According to r²SCAN+rVV10, the 121Sb Mössbauer spectrum of orthorhombic Au3Bi2Sb (#63) has an isomer shift against InSb (Sb) of -2.29 mm/s, a quadrupole coupling (Sb) of 1.70 mm/s, a field gradient Vzz (Sb) of -3.87 ×10²¹ V/m² and a field gradient's asymmetry (Sb) of 0.38.